Calculations on NiFeScSi₂ (I-4m2) with r2SCAN yield a 3p orbital population per Si atom (occupied states) of 3.2 and a centre of gravity of the occupied Si 3p states with respect to the Fermi energy of -3.79 eV.

Calculations on Cu₂YLaO₄ (P-3m1) with r2SCAN yield an electron effective mass in the ab plane of 0.81 m₀ and an electron m* (∥ c) of 1.5 m₀.

Calculations on Zn₄NiSc (C2/m) with r2SCAN yield a density of electronic states at ε_F of 0.42 per eV per atom.

Calculations on InAu₂BaS₄ (I222) with r²SCAN+rVV10 yield an elastic tensor component C11 of 102 GPa, an elastic tensor component C12 of 42.4 GPa, an elastic tensor component C13 of 27.5 GPa, an elastic tensor component C22 of 69.1 GPa, an elastic tensor component C23 of 26.0 GPa and an elastic tensor component C33 of 56.8 GPa.

With r²SCAN+rVV10, we obtain for CaZnBi2 (P4/nmm) a density of electronic states at ε_F of 0.17 per eV per atom.

With r²SCAN+rVV10 shifted to the HSE06 gap, we obtain for K2ThI2Br4 (I4/mmm) a photon energy hν at the 1 per micron onset of direct absorption of 4.86 eV, a calculated offset of the absorption onset above the band gap of 0.25 eV, a photon energy hν at the 10 per micron onset of direct absorption of 4.95 eV, an absorption coefficient at 589 nm from direct transitions of 0.00 per μm and an ideal solar cell efficiency for a 0.5 μm thick absorber with direct absorption only of 0.0 %.

With r²SCAN+rVV10, we obtain for Y₆Ge₂BiTe₃ (C2/m) a reflectivity at 450 nm of 35 %, a reflectivity at 550 nm of 35 %, a reflectivity at 633 nm of 38 % and a reflectivity at 650 nm of 39 %.

Calculations on ZnAu₃La₂Ge₄ (P-4m2) with r2SCAN yield a La-site V_zz of 4.80 ×10²¹ V/m², a (V_xx − V_yy)/V_zz at the La site of 0.25, a magnitude of C_Q(La) of 23.9 MHz, a highest pure quadrupole resonance frequency of lanthanum of 5.09 MHz, a Zn-site V_zz of -3.69 ×10²¹ V/m² and a (V_xx − V_yy)/V_zz at the Zn site of 0.00.